Calculated properties

Q: What does vdW-DF2 give for Rb2GeClI2Br (space group Immm)?
A: The harmonic mean of the directional hole effective masses is 0.408 m0, the G_Hill is 6.93 GPa, the Hill-averaged Young's modulus is 18.21 GPa, the ν_H is 0.314, the longitudinal sound velocity v_l (polycrystalline) is 2.682 km s⁻¹ and the transverse sound velocity v_t of the polycrystalline aggregate is 1.396 km s⁻¹.

Task: estimate the SCAN+rVV10 result for Sc2Se3 (space group P-3m1).
Answer: harmonic mean of the directional hole effective masses 0.699 m0

Task: estimate the GGA-PBEsol result for Mg2CdZn2Te5 (space group I-4m2).
Answer: harmonic mean of the directional hole effective masses 0.280 m0, G_Hill 15.73 GPa, Hill-averaged Young's modulus 41.98 GPa, elastic tensor component C11 68.09 GPa and elastic tensor component C12 22.36 GPa

Q: What does rVV10 give for Bi4Sb2S2Te7 (space group P1) (remark: doubtful: the gap is so narrow that the bands may be inverted)?
A: The harmonic mean of the directional hole effective masses is 0.175 m0.

Task: estimate the r2SCAN+rVV10 result for TaMnFeSn (space group F-43m).
Answer: harmonic mean of the directional hole effective masses 0.518 m0

Q: What does GGA-PBEsol give for MgAl2GeO6 (space group C2/c) (remark: doubtful)?
A: The harmonic mean of the directional hole effective masses is 1.502 m0.

Q: What does r2SCAN+D4 give for ordered Ba0.5Ca0.5As (space group P-6m2) (remark: doubtful: the gap is so narrow that the bands may be inverted)?
A: The harmonic mean of the directional hole effective masses is 0.682 m0.

Task: estimate the r2SCAN+D4 result for AlSiS3 (space group P-31m).
Answer: harmonic mean of the directional hole effective masses 0.504 m0 and maximum phonon frequency at Γ (simulation cell) 522.8 cm^-1

Q: What does r2SCAN+D3(BJ) give for InAl4P4Sb (space group Imm2)?
A: The harmonic mean of the directional hole effective masses is 0.337 m0.

Task: estimate the vdW-DF3-opt1 result for AgBi3O4Br2 (space group Amm2) (remark: doubtful).
Answer: harmonic mean of the directional hole effective masses 3.599 m0

Task: estimate the GGA-PBEsol result for SrV2O6 (space group C2/m).
Answer: harmonic mean of the directional hole effective masses 1.494 m0, G_Hill 46.17 GPa, Hill-averaged Young's modulus 115.9 GPa, transverse sound velocity v_t of the polycrystalline aggregate 3.359 km s⁻¹ and θ_D^el 474.0 K

Task: estimate the GGA-PBEsol result for TiSnO4 (space group I41md).
Answer: harmonic mean of the directional hole effective masses 1.768 m0 and formation energy referenced to the P42/mnm phases of SnO2 and TiO2 44.65 meV/atom

Q: What does r2SCAN+D3(BJ)-ATM give for In5GaSe3S3 (space group Cm)?
A: The harmonic mean of the directional hole effective masses is 0.318 m0.

Q: What does SOGGA give for Cs2SrMnBr6 (space group P-3m1) (remark: doubtful)?
A: The harmonic mean of the directional hole effective masses is 2.932 m0.

Q: What does vdW-DF-cx give for a sheet of CuP2BiSe6 (space group R-3) (2 layers)?
A: The harmonic mean of the directional hole effective masses is 0.993 m0.

Task: estimate the r²SCAN result for Hg2Zn3Cd5S4Se6 (space group Cm).
Answer: harmonic mean of the directional hole effective masses 0.270 m0 and formation energy referenced to the R3m phases of HgZn4S2Se3 and HgCd4S2Se3 9.408 meV/atom

Q: What does r2SCAN+rVV10 give for Na2ReI6 (space group P-31m) (remark: not the ground state; doubtful)?
A: The harmonic mean of the directional hole effective masses is 1.363 m0.

Q: What does GGA-PBEsol give for KRhTe2 (space group P-3m1)?
A: The harmonic mean of the directional hole effective masses is 0.594 m0, the G_Hill is 25.44 GPa, the Hill-averaged Young's modulus is 64.45 GPa, the elastic tensor component C11 is 97.11 GPa and the elastic tensor component C12 is 34.18 GPa.

Q: What does BEEF-vdW give for Al3GaS4I4 (space group Cm)?
A: The harmonic mean of the directional hole effective masses is 0.878 m0 and the formation energy referenced to the Pmn21 phases of GaSI and AlSI is 0.729 meV/atom.

Q: What does GGA-PBEsol give for Rb2Ag2HfTe4 (space group C222)?
A: The harmonic mean of the directional hole effective masses is 0.629 m0, the G_Hill is 11.06 GPa, the Hill-averaged Young's modulus is 28.40 GPa, the maximum phonon frequency at Γ (simulation cell) is 192.2 cm^-1, the ν_H is 0.284 and the longitudinal sound velocity v_l (polycrystalline) is 2.487 km s⁻¹.

Q: What does r2SCAN+rVV10 give for a sheet of Sn2PtS6 (space group C2/m) (1 layer)?
A: The harmonic mean of the directional hole effective masses is 0.504 m0.

Q: What does r2SCAN+D3(BJ) give for Bi2SSeI2 (space group Pm)?
A: The harmonic mean of the directional hole effective masses is 1.730 m0.

Q: What does TASK give for SiGeSb2Se6 (space group R3)?
A: The harmonic mean of the directional hole effective masses is 0.639 m0.

Q: What does HSE03 give for MgMoF6 (space group C2/m) (remark: doubtful)?
A: The harmonic mean of the directional hole effective masses is 6.538 m0.